First-principles data

Compound & Space group & Case & Method & Remark & Harmonic average of the effective mass of holes over crystal directions [m_0] \\
\hline
CaSnTeO6 & P312 & - & r2SCAN meta-GGA & - & 3.556 \\
monoclinic PbGe2Br6 & C2/m & - & DFT-LDA & doubtful & 1.052 \\
monoclinic ZrPtSSe3 & Pm & - & MS1 & - & 0.586 \\
triclinic GaS2 & P-1 & ultrathin sheet, layer number N = 1 & rVV10 & - & 2.833 \\
Cd4As3P5 & P1 & - & mTASK & - & 0.603 \\
monoclinic Ca2TiSiSe2O12 & C2 & - & DFT (PBEsol) & doubtful & 3.269 \\
rhombohedral MgCd3ZnTe5 & R3m & - & r2SCAN meta-GGA & - & 0.266 \\
monoclinic Bi5SbS2Te7 & Cm & - & r²SCAN+D3(BJ) & - & 0.304 \\
Pb6S2Te3Se & Cm & - & vdW-DF-cx & doubtful & 0.111 \\
trigonal PbZnTe2 & P3m1 & ultrathin sheet, N = 2 layers & DFT-LDA & - & 0.785 \\
orthorhombic Ba3SrO8 & Immm & - & PBEsol+D3 & doubtful & 2.909 \\
Pb6Se3STe2 & C2 & - & r2SCAN meta-GGA & doubtful & 0.130 \\
monoclinic Nb2O5 & P21/m & - & MS1 & doubtful & 3.475 \\
rhombohedral RbNa2AsCl6 & R-3 & - & r2SCAN meta-GGA & doubtful & 6.495 \\
rhombohedral CaCu3Si3GeO12 & R-3 & - & DFT (PBEsol) & doubtful & 7.122 \\
BaCaZnN2 & I4mm & - & r²SCAN+SOC & doubtful & 1.005 \\